orthorhombic YZr (Cmcm) | r²SCAN | per-atom electron population of the occupied Y(4d) states 2.0 | occupied Y 4d band center relative to the Fermi level -1.09 eV | per-atom electron population of the occupied Zr(4d) states 3.1 | occupied Zr 4d band center relative to the Fermi level -1.06 eV
orthorhombic Y₂CrO₅ (Pnma) | r2SCAN+U | per-atom electron population of the occupied Y(4d) states 1.1 | yttrium 4d band centre (filled states only, valence band top at zero) -3.98 eV | per-atom electron population of the occupied Cr(3d) states 4.0 | chromium 3d band centre (filled states only, valence band top at zero) -3.72 eV | per-atom electron population of the occupied O(2p) states 4.9 | oxygen 2p band centre (filled states only, valence band top at zero) -3.56 eV
rhombohedral Ru₂Pt₃ (R-3m) | r²SCAN | per-atom electron population of the occupied Ru(4d) states 7.1 | occupied Ru 4d band center relative to the Fermi level -3.18 eV | per-atom electron population of the occupied Pt(5d) states 8.9 | occupied Pt 5d band center relative to the Fermi level -3.61 eV
orthorhombic CaNi (Cmcm) | r²SCAN | per-atom electron population of the occupied Ni(3d) states 9.1 | occupied Ni 3d band center relative to the Fermi level -1.63 eV
KScGeTe3 (P21/m) | r2SCAN+rVV10 | per-atom electron population of the occupied Ge(4p) states 2.3 | per-atom electron population of the occupied Te(5s) states 1.8 | tellurium 5s band centre (filled states only, valence band top at zero) -10.82 eV | per-atom electron population of the occupied Te(5p) states 4.6 | tellurium 5p band centre (filled states only, valence band top at zero) -2.28 eV
rhombohedral Mn₂Co₅Ga₃ (R-3m) | r²SCAN | per-atom electron population of the occupied Mn(3d) states 5.7 | occupied Mn 3d band center relative to the Fermi level -2.35 eV | per-atom electron population of the occupied Co(3d) states 7.9 | occupied Co 3d band center relative to the Fermi level -1.81 eV | per-atom electron population of the occupied Ga(4s) states 1.2 | occupied Ga 4s band center relative to the Fermi level -7.57 eV
Na2Cu4S3 (C2/m) | r²SCAN | per-atom electron population of the occupied Cu(3d) states 9.8 | copper 3d band centre (filled states only, valence band top at zero) -2.90 eV | per-atom electron population of the occupied S(3p) states 5.1 | sulfur 3p band centre (filled states only, valence band top at zero) -4.27 eV
KGdP2O7·2H2O (P21/c) | r²SCAN | per-atom electron population of the occupied K(3p) states 6.0 | potassium 3p band centre (filled states only, valence band top at zero) -11.01 eV | per-atom electron population of the occupied Gd(5d) states 1.1 | gadolinium 5d band centre (filled states only, valence band top at zero) -3.39 eV | per-atom electron population of the occupied Gd(4f) states 7.1 | gadolinium 4f band centre (filled states only, valence band top at zero) -2.02 eV
Zr3SnN (Cmcm) | r²SCAN | per-atom electron population of the occupied Zr(4d) states 2.9 | occupied Zr 4d band center relative to the Fermi level -2.28 eV | per-atom electron population of the occupied Sn(5s) states 1.3 | occupied Sn 5s band center relative to the Fermi level -8.23 eV | per-atom electron population of the occupied Sn(5p) states 3.0 | occupied Sn 5p band center relative to the Fermi level -2.94 eV
monoclinic K₂GaF₅ (C2/m) | r²SCAN | per-atom electron population of the occupied K(3p) states 6.0 | potassium 3p band centre (filled states only, valence band top at zero) -9.17 eV | per-atom electron population of the occupied Ga(4s) states 0.4 | gallium 4s band centre (filled states only, valence band top at zero) -4.61 eV | per-atom electron population of the occupied Ga(4p) states 0.6 | gallium 4p band centre (filled states only, valence band top at zero) -2.62 eV
monoclinic Cs₂SiB₄S₉ (C2) | r2SCAN+rVV10 | per-atom electron population of the occupied Cs(5p) states 6.0 | cesium 5p band centre (filled states only, valence band top at zero) -7.84 eV | per-atom electron population of the occupied Si(3p) states 2.2 | per-atom electron population of the occupied B(2p) states 2.3 | per-atom electron population of the occupied S(3p) states 4.5 | sulfur 3p band centre (filled states only, valence band top at zero) -2.75 eV
orthorhombic Rb₂CaCdSb₂ (Ibam) | r2SCAN+rVV10 | per-atom electron population of the occupied Sb(5p) states 4.8 | antimony 5p band centre (filled states only, valence band top at zero) -0.98 eV
monoclinic LaRhGeSi (P2₁/m) | r²SCAN | per-atom electron population of the occupied Ge(4s) states 1.3 | occupied Ge 4s band center relative to the Fermi level -8.79 eV | per-atom electron population of the occupied Ge(4p) states 2.7 | occupied Ge 4p band center relative to the Fermi level -2.89 eV | per-atom electron population of the occupied Si(3p) states 2.6 | occupied Si 3p band center relative to the Fermi level -4.19 eV
tetragonal BaMn₂P₂ (I4/mmm) | r²SCAN | per-atom electron population of the occupied Ba(5p) states 6.0 | barium 5p band centre (filled states only, valence band top at zero) -13.85 eV | per-atom electron population of the occupied Mn(3d) states 5.6 | manganese 3d band centre (filled states only, valence band top at zero) -2.99 eV | per-atom electron population of the occupied P(3p) states 4.5 | phosphorus 3p band centre (filled states only, valence band top at zero) -2.97 eV
Mg5Au6Zn (Immm) | r²SCAN | per-atom electron population of the occupied Au(5d) states 9.8 | occupied Au 5d band center relative to the Fermi level -5.08 eV | per-atom electron population of the occupied Zn(3d) states 10 | occupied Zn 3d band center relative to the Fermi level -7.77 eV
tetragonal SrCu₄Al₄ (I4/m) | r²SCAN | per-atom electron population of the occupied Cu(3d) states 9.7 | occupied Cu 3d band center relative to the Fermi level -3.81 eV | per-atom electron population of the occupied Al(3p) states 2.7 | occupied Al 3p band center relative to the Fermi level -3.64 eV
rhombohedral NaRa₃PdO₆ (R-3c) | r²SCAN | per-atom electron population of the occupied Pd(4d) states 7.8 | occupied Pd 4d band center relative to the Fermi level -3.95 eV | per-atom electron population of the occupied O(2p) states 5.2 | occupied O 2p band center relative to the Fermi level -1.65 eV
tetragonal ScZrCu₂ (P4/mmm) | r²SCAN | per-atom electron population of the occupied Sc(3d) states 1.9 | occupied Sc 3d band center relative to the Fermi level -1.95 eV | per-atom electron population of the occupied Zr(4d) states 3.3 | occupied Zr 4d band center relative to the Fermi level -1.98 eV | per-atom electron population of the occupied Cu(3d) states 9.7 | occupied Cu 3d band center relative to the Fermi level -3.39 eV
Ba4TiSb4 (P42/nmc) | r2SCAN+rVV10 | per-atom electron population of the occupied Sb(5p) states 4.6 | antimony 5p band centre (filled states only, valence band top at zero) -1.23 eV
monoclinic Ti₂Se (C2/m) | r²SCAN | per-atom electron population of the occupied Ti(3d) states 3.0 | occupied Ti 3d band center relative to the Fermi level -1.52 eV | per-atom electron population of the occupied Se(4p) states 4.6 | occupied Se 4p band center relative to the Fermi level -4.64 eV
tetragonal Rb₅O₂Cl (I4/mcm) | r2SCAN+rVV10 | per-atom electron population of the occupied Rb(4p) states 6.0 | rubidium 4p band centre (filled states only, valence band top at zero) -11.30 eV | per-atom electron population of the occupied O(2p) states 5.4 | oxygen 2p band centre (filled states only, valence band top at zero) -0.35 eV | per-atom electron population of the occupied Cl(3p) states 5.8 | chlorine 3p band centre (filled states only, valence band top at zero) -4.28 eV
monoclinic Ag₂Cd₃Cl₈ (C2/m) | r2SCAN+rVV10 | per-atom electron population of the occupied Ag(4d) states 9.9 | silver 4d band centre (filled states only, valence band top at zero) -1.58 eV | per-atom electron population of the occupied Cd(4d) states 10 | cadmium 4d band centre (filled states only, valence band top at zero) -7.19 eV | per-atom electron population of the occupied Cl(3p) states 5.6 | chlorine 3p band centre (filled states only, valence band top at zero) -2.31 eV
orthorhombic HfZrAs₂Te₂ (Imm2) | r²SCAN | per-atom electron population of the occupied Hf(5d) states 3.0 | occupied Hf 5d band center relative to the Fermi level -2.85 eV | per-atom electron population of the occupied Zr(4d) states 3.0 | occupied Zr 4d band center relative to the Fermi level -2.48 eV | per-atom electron population of the occupied As(4s) states 1.7 | occupied As 4s band center relative to the Fermi level -10.61 eV
Y4Sb2PS (P2/m) | r2SCAN+rVV10 | per-atom electron population of the occupied Y(4d) states 2.0 | per-atom electron population of the occupied Sb(5s) states 1.5 | occupied Sb 5s band center relative to the Fermi level -9.57 eV | per-atom electron population of the occupied Sb(5p) states 3.9 | occupied Sb 5p band center relative to the Fermi level -2.65 eV | per-atom electron population of the occupied P(3p) states 4.0
BaSnF4 (P4/nmm) | r2SCAN+rVV10 | per-atom electron population of the occupied F(2p) states 5.7 | fluorine 2p band centre (filled states only, valence band top at zero) -3.54 eV
ScRu2Si (Fm-3m) | r²SCAN | per-atom electron population of the occupied Sc(3d) states 1.9 | occupied Sc 3d band center relative to the Fermi level -2.30 eV | per-atom electron population of the occupied Ru(4d) states 7.5 | occupied Ru 4d band center relative to the Fermi level -2.02 eV | per-atom electron population of the occupied Si(3p) states 2.7 | occupied Si 3p band center relative to the Fermi level -3.82 eV
tetragonal BiOAt (P4/nmm) | r2SCAN+rVV10 | per-atom electron population of the occupied At(6p) states 5.3 | astatine 6p band centre (filled states only, valence band top at zero) -1.55 eV
FeSb₃ skutterudite | r²SCAN | per-atom electron population of the occupied Fe(3d) states 6.9 | occupied Fe 3d band center relative to the Fermi level -1.88 eV | per-atom electron population of the occupied Sb(5s) states 1.7 | occupied Sb 5s band center relative to the Fermi level -9.21 eV | per-atom electron population of the occupied Sb(5p) states 3.3 | occupied Sb 5p band center relative to the Fermi level -2.94 eV
monoclinic Y₄Co₂InGe₄ (C2/m) | r²SCAN | per-atom electron population of the occupied In(5p) states 2.1 | occupied In 5p band center relative to the Fermi level -2.78 eV | per-atom electron population of the occupied Ge(4s) states 1.3 | occupied Ge 4s band center relative to the Fermi level -8.98 eV | per-atom electron population of the occupied Ge(4p) states 3.1 | occupied Ge 4p band center relative to the Fermi level -2.93 eV
orthorhombic Y₅Pd₄Ge₆ (Immm) | r²SCAN | per-atom electron population of the occupied Y(4d) states 2.1 | occupied Y 4d band center relative to the Fermi level -2.62 eV | per-atom electron population of the occupied Pd(4d) states 9.3 | occupied Pd 4d band center relative to the Fermi level -3.50 eV | per-atom electron population of the occupied Ge(4s) states 1.3 | occupied Ge 4s band center relative to the Fermi level -9.08 eV
tetragonal Sr₂CaPt₄Ge₃ (P-4m2) | r²SCAN | per-atom electron population of the occupied Pt(5d) states 9.2 | occupied Pt 5d band center relative to the Fermi level -3.46 eV | per-atom electron population of the occupied Ge(4s) states 1.6 | occupied Ge 4s band center relative to the Fermi level -8.97 eV | per-atom electron population of the occupied Ge(4p) states 3.2 | occupied Ge 4p band center relative to the Fermi level -3.38 eV
cubic Cs₂KAsCl₆ (Fm-3m) | r2SCAN+rVV10 | per-atom electron population of the occupied As(4p) states 2.2 | per-atom electron population of the occupied Cl(3p) states 5.6 | chlorine 3p band centre (filled states only, valence band top at zero) -1.87 eV